Calculated properties

compound; symmetry; functional; E_f [eV atom⁻¹]
BaCa₂Zn₂MgCd; R3m; DFT-HSE06; -0.1
PbSi₅C₃Ge₃; P3m1; DFT-PBEsol; 0.2